Simulation summary

According to HISS, Lu₂ZrIn [P4/mmm] (cell parameters taken from Sc₂ZrIn) (remark: without LO-TO splitting) has a top optical phonon of 175 cm⁻¹.
According to r2SCAN, SiSn [Amm2] (remark: without LO-TO splitting) has a top optical phonon of 390 cm⁻¹.
According to r2SCAN+rVV10+SOC, Sr₃PbO₄ [Amm2] (under biaxial strain of +1.5% in the (100) plane) has a volume of 17.5 Å³ per atom.
At the PBEsol level, Ni₂PtFe [P4/mmm] shows a volume of 12.0 Å³ per atom.
At the HSE06 level, ZnBiP [I2₁2₁2₁] shows a computed band gap of 0.00 eV.
According to RPA@r2SCAN, IrPtSn4 [P4/mmm] has an energy of mixing from PtSn2 and IrSn2 in the Fm-3m structure of -27.22 meV/atom.
At the PBEsol level, CaAuAlSi₂ [I4̄m2] (remark: without LO-TO splitting) shows a top optical phonon of 464 cm⁻¹.
At the r2SCAN level, Al4N2PAs [I-4] shows a highest zone-centre vibration of the computed cell of 613.8 cm⁻¹.
According to r2SCAN, HfZr₃Pd₂ [P4mm] has a volume of 19.8 Å³ per atom.
At the r2SCAN+D3(BJ)-ATM level, Rb₃K₃OTe₂ [Fmm2] shows a volume of 34.8 Å³ per atom.
At the PET-OMAD-S (machine-learned potential) level, LaPt₃Ga₄ [P4/mmm] shows a bulk modulus of 117 GPa.
At the r2SCAN level, BaSrBiF [P4/nmm] (cell parameters taken from BaCaBiF) (remark: without LO-TO splitting) shows a top optical phonon of 218 cm⁻¹.